Computed values

a-SiO2 terminated by OH at an areal density of 4.1 nm⁻², band of the Si-O stretch of O bonded to Hf and Si (mixed with the Si-O stretch of OH bonded to Si; the lower in wavenumber of 2 such; 4 modes per cell) at the reacting site after the step O-H* + (O)2Hf(C5H5)(NMe2)* → (O)3Hf(C5H5)* + HNMe2 (earlier: HfCp(NMe2)3 binds at O-H and loses NMe2 as HNMe2, then the grafted group loses NMe2 as HNMe2 to another O-H), 1.5 nm² cell by rev-vdW-DF2 (remark: not checked against measurements; one small patch, and a learned potential made the glass; the product may have lower forms) -> IR intensity per cell from the dynamic dipole normal to the surface 94 km/mol